DFT results

rev-vdW-DF2 run on Ru(0001) with adsorbed CICO (remark: some starts fell apart, so it may be short-lived) finished: adsorbate net charge from Bader charge analysis = -0.52 e, adsorption-induced work function change at a coverage of one adsorbate per 1.02 nm² = -0.28 eV, highest adsorbate normal-mode frequency (harmonic approximation) = 2175 1/cm
r²SCAN+rVV10 run on F2 on α-cristobalite SiO2(101) with 4.9 Si-CH3/nm², non-dissociative adsorption, θ = 0.61 nm⁻² (remark: at best metastable, as a reacted form is lower in r2SCAN+rVV10) finished: Q_Bader(adsorbate), net = -0.07 e, ΔE_vac on adsorption = 0.10 eV
rev-vdW-DF2 run on Rh(111) with adsorbed CHCHO finished: adsorbate net charge from Bader charge analysis = -0.44 e, adsorption-induced work function change at a coverage of one adsorbate per 1.01 nm² = -0.42 eV, highest adsorbate normal-mode frequency (harmonic approximation) = 2939 1/cm
rev-vdW-DF2 run on Mo(110) with adsorbed CH3NHCH2 finished: adsorbate net charge from Bader charge analysis = -0.42 e, adsorption-induced work function change at a coverage of one adsorbate per 1.12 nm² = -0.80 eV, highest adsorbate normal-mode frequency (harmonic approximation) = 3334 1/cm